Simulation summary

Within PET-MAD-S 1.6 (machine-learned potential), the point defect Cu_Mg⁰ (site 2 of 2) in Mg₂Cu (space group Fddd, No. 70) (supercell size: 36 atoms, chemical potential limit: Cu-rich) is found to have an E_f of 0.33 eV.